Computed values

ferroelectric Pca2_1 HfO2(001) film sandwiched between W(110) electrodes under short-circuit conditions, 8 cation planes thick, bcc W strained to fit the film, abrupt single-domain model, polarization counted from cubic fluorite, with 1 O removed for each outermost cation at its top interface | PBEsol with a finer k-mesh on r²SCAN+rVV10 geometries (remark: not checked against measurements) | energy difference between the polarities (polarized up minus down): 0.50 J/m²